First-principles data

Q: What does ωB97M-V//ωB97X-D3(BJ) give for gaseous CrO2(OH)(OtBu) (name: (tert-butoxo)(hydroxo)dioxochromium)?
A: The O 2p character of the orbital vacated on vertical ionization is 70 %, the C 2p character of the orbital vacated on vertical ionization is 22 % and the r<sub>rms</sub> (ionized orbital, vertical ionization) is 1.9 Å.

Task: estimate the r²SCAN result for an O atom (neighbours Ga at 1.80 Å (which has 4 O), Ga at 1.83 Å (4 O); 2.9 Å from the defect) at an O vacancy holding two H (charge 0; as two H on metals; the missing O was bonded to 3 Ga; nearest metals Ga at 1.7 Å, Ga at 2.1 Å, Ga at 2.9 Å, Ga at 3.2 Å and Ga at 3.5 Å) in amorphous Ga<sub>2</sub>O<sub>3</sub> (remark: such values missed their lab check; a learned potential made the glass).
Answer: ¹⁷O quadrupole coupling C_Q (eQV_zz/h) 5.47 MHz and quadrupolar asymmetry 0.77

Task: estimate the DD-r2SCAN result for a nearest-neighbor Pt<sub>Si</sub>–In<sub>Si</sub> pair in c-Si (overall spin moment 0 μB when the defect charge is +1, 1 μB when it is 0).
Answer: E(+/0) - E<sub>VBM</sub> 0.39 eV and E<sub>CBM</sub> - E(+/0) 0.76 eV

Q: What does harmonic transition-state theory on RPBE//rev-vdW-DF2 give for *MoO<sub>2</sub>I<sub>2</sub> → *MoO<sub>2</sub>I + *I on Mo(321) predosed with oxygen to 10.8 atoms nm⁻² (supercell area of 1.11 nm²) (remark: the layer rearranges into a higher form than its reference, and a lower one may exist; may be too fast, as any rise to the separated fragments isn't counted)?
A: The base-10 logarithm of the reaction probability per incident gas molecule at 300 °C, if not blocked by the layer is -0.6.

Task: estimate the PBEsol ΔSCF on r2SCAN+rVV10 geometries result for a Cl atom (in Cl5Si2; bonded to Si; Cl-Si 2.08 Å) of reacted Si2Cl6 (split into Cl5Si2 (on Cu) and Cl (on Cu)) on adsorbate-free Cu (100) facet (surface coverage 0.99 nm⁻²) (remark: not checked against measurements; other products may be lower).
Answer: ΔBE(Cl 2p3/2) vs. Cl bonded to Si in Si<sub>2</sub>Cl<sub>6</sub>(g) (adsorbate-free surface work function Φ added) -2.03 eV

Q: What does rev-vdW-DF2 give for an ordered monolayer of the phosphonic acid C12H11O3P (R-PO(OH)2 → RPO3H* + ½ H2, R = biphenyl-4-yl) on Ag(111) (clean surface) (grafting density 3.97 molecules/nm², 2 per simulation cell) (remark: this kind of calculation missed its lab check; such tilts were far too large)?
A: The average chain tilt angle with respect to the surface normal is 35 degrees.

Q: What does RPBE-D3//r2SCAN+rVV10 give for CoCp(CO)2 adsorbed on a free monolayer of MoS2, with one top S in 16 missing (coverage 0.72 per nm², intact) (remark: not checked against measurements; at best metastable, as a reacted form is lower in r2SCAN+rVV10)?
A: The E<sub>slab</sub>+ads − E<sub>slab</sub> − E<sub>ads</sub>,free is -0.65 eV.

Task: estimate the ωB97M-V//ωB97X-D3(BJ) result for the protolytic elimination of HI from Hf(OH)<sub>2</sub>I<sub>2</sub> + H<sub>2</sub>O to form Hf(OH)<sub>3</sub>I in the gas phase (remark: this method missed its lab check on transition metals' reaction enthalpies).
Answer: enthalpy of reaction at 298 K 9.2 kJ/mol, Δ<sub>r</sub>G(100 °C, 1 bar) 5.0 kJ/mol, Δ<sub>r</sub>G(200 °C, 1 bar) 3.4 kJ/mol, Δ<sub>r</sub>G(300 °C, 1 bar) 1.5 kJ/mol and Δ<sub>r</sub>G(400 °C, 1 bar) -0.5 kJ/mol